First-principles data

Rb2MgZn2S4 [C2/m, no. 12] | PBEsol | mean distance from the Mg site to its 10 nearest neighbours: 2.917 Å